Simulation summary

InGaZnO<sub>4</sub> (amorphous, low density, 5.24 g/cm³), O atom (bonded to 1 In, 1 Ga and 1 Zn; 2.86 Å from the defect) at interstitial H (charge -1; as H on metal; nearest metals Zn at 1.7 Å, Zn at 1.8 Å, In at 3.1 Å, In at 3.4 Å and Zn at 3.7 Å) by DFT (r2SCAN) (remark: such values missed their lab check; a learned potential made the glass; the structure isn't a minimum in HSE06; usually not the lowest form at this charge; includes a lasting rearrangement of the glass) => NQCC C_Q for ¹⁷O 4.54 MHz, quadrupolar asymmetry 0.45